First-principles data

HISS run on CsScMnBr6 [P312], (11-20) surface, 6.8 Å film finished: magnetic moment = 0.56 μ_B/atom